GGA-PBEsol predicts that the (1 0 0) face of ZnRhSr (P4/nmm) (thickness t = 9.0 Å) has a surface formation energy of 0.9 J/m2. r²SCAN gives the (112̄0) face of hcp elemental tin (thickness t = 8.4 Å) a surface formation energy of 0.3 J/m2. Measurements on Sn (I41/amd) find a mean surface energy of 0.673 J/m² (at melting point, in vacuum, zero creep). r²SCAN predicts that the (1 1 0) face of AgAuSc (I4mm) (thickness t = 12.4 Å) has a surface formation energy of 1.2 J/m2. LDA gives the (1 0 0) face of SrO₂ (strontium dioxide) (Cmcm) (thickness t = 10.3 Å) (remark: doubtful: it includes the strain energy of another functional's geometry) a surface formation energy of 0.5 J/m2. r²SCAN gives the (1 0 0) face of VCs₂F₄ (I4/mmm) (thickness t = 4.2 Å) (remark: not the ground state) a surface formation energy of 0.4 J/m2. GGA-PBEsol gives the (0 0 1) face of perovskite CrInO₃ (thickness t = 7.7 Å) (remark: not the ground state) a surface formation energy of 1.5 J/m2. r²SCAN gives the (0 0 1) face of Mo₆Nb₅Ta (Immm) (thickness t = 20.3 Å) a surface formation energy of 2.7 J/m2. BEEF-vdW gives the (001) surface of Ag4Zn2Ga5 (C2/m) (12.6 Å film) (remark: doubtful: it includes the strain energy of another functional's geometry) a surface formation energy of 0.8 J/m2. LDA gives the (110) surface of Ca4O3F2 (C2/m) (12.6 Å film) (remark: doubtful: it includes the strain energy of another functional's geometry) a surface formation energy of 1.6 J/m2. r2SCAN+D3(BJ) gives the (101̄0) face of Sc₃As₂S (P3̄m1) (thickness t = 9.8 Å) a surface formation energy of 2.2 J/m2. GGA-PBEsol gives the (1 0 0) face of Li₃NbO₄ (trilithium niobate) (I4/mmm) (thickness t = 8.2 Å) a surface formation energy of 0.4 J/m2. vdW-DF-cx predicts that the (1 0 0) face of GaNi₂Y₂ (Immm) (thickness t = 8.3 Å) (remark: doubtful: it includes the strain energy of another functional's geometry) has a surface formation energy of 1.8 J/m2. r2SCAN+SOC predicts that the (1 0 0) face of Ag₈Sc (I4/mmm) (thickness t = 8.6 Å) has a surface formation energy of 1.1 J/m2. r²SCAN gives the (0 1 0) face of CdAg₂SiSSe₃ (Cm) (thickness t = 4.1 Å) a surface formation energy of 0.4 J/m2. GGA-PBEsol gives the (10-11) surface of CaIr2O6 (P-31m) (6.6 Å film) (remark: doubtful) a surface formation energy of 0.9 J/m2. r²SCAN predicts that the (100) surface of CaHfS3 (Pnma) (10.4 Å film) has a surface formation energy of 0.7 J/m2. GGA-PBEsol gives the (0 0 1) face of K2NiF4-type VSr₂O₄ (thickness t = 18.9 Å) (remark: doubtful) a surface formation energy of 0.7 J/m2. r²SCAN predicts that the (1 0 0) face of PdLaGeN (P4/nmm) (thickness t = 3.9 Å) has a surface formation energy of 1.0 J/m2. EAM (force field) gives the (112̄0) face of Cu₄NiCo (P3m1) (thickness t = 3.7 Å) a surface formation energy of 1.9 J/m2. PET-MAD-S 1.6 (machine-learned potential) predicts that the (1 1 0) face of rock salt lead polonide (thickness t = 9.3 Å) has a surface formation energy of 0.2 J/m2. HSE predicts that the (1 1 0) face of Zn₂ZrSc (Fm3̄m) (thickness t = 9.3 Å) (remark: doubtful: it includes the strain energy of another functional's geometry) has a surface formation energy of 1.6 J/m2. optB88-vdW gives the (112̄0) face of Ag₂Ba (P6/mmm) (thickness t = 14.4 Å) (remark: doubtful: it includes the strain energy of another functional's geometry) a surface formation energy of 0.7 J/m2. HISS predicts that the (1 1 0) face of ZnNiY₂ (P4/mmm) (thickness t = 4.8 Å) (remark: doubtful: it includes the strain energy of another functional's geometry) has a surface formation energy of 1.1 J/m2. HSE predicts that the (0 1 0) face of SnGeTe₂ (Cm) (thickness t = 8.6 Å) (remark: doubtful: it includes the strain energy of another functional's geometry) has a surface formation energy of 0.2 J/m2. HSE predicts that the (0 1 0) face of BiRh₆Mg₅ (Cmmm) (thickness t = 6.6 Å) (remark: doubtful: it includes the strain energy of another functional's geometry) has a surface formation energy of 1.8 J/m2. r²SCAN predicts that the (1 1 0) face of Fr₂Te₃ (Cmc2₁) (thickness t = 20.8 Å) has a surface formation energy of 0.1 J/m2. r2SCAN+rVV10 gives the (101̄1) face of Ni₆YGe₆ (P6/mmm) (thickness t = 7.7 Å) (remark: doubtful: it includes the strain energy of another functional's geometry) a surface formation energy of 1.5 J/m2. r²SCAN gives the (0 0 1) face of ZnMgS₂ (Pnma) (thickness t = 13.7 Å) a surface formation energy of 0.6 J/m2. GGA-PBEsol gives the (0 0 1) face of IrHf₂ (I4/mmm) (thickness t = 20.8 Å) a surface formation energy of 2.2 J/m2. r2SCAN+SOC predicts that the (1 0 1) face of RuNb₂Ta₂ (I4/mmm) (thickness t = 9.4 Å) (remark: doubtful: it includes the strain energy of another functional's geometry) has a surface formation energy of 2.9 J/m2. GGA-PBEsol gives the (0 1 0) face of PtSr₂Ba₃ (Immm) (thickness t = 12.3 Å) a surface formation energy of 0.4 J/m2. vdW-DF2 predicts that the (1 0 0) face of NiIrSr₂O₆ (I4/m) (thickness t = 10.9 Å) (remark: doubtful: it includes the strain energy of another functional's geometry) has a surface formation energy of 1.0 J/m2.